formula; space group; method; HSE06 band gap reduction due to spin-orbit coupling [eV]
TlSbTe2; R-3m; HSE06 with spin-orbit coupling; 0.32
BaNiSiP₂; #119; HSE06 with spin-orbit coupling; 0.00
PbBi₂Se₄; #166; HSE06 with spin-orbit coupling; 0.76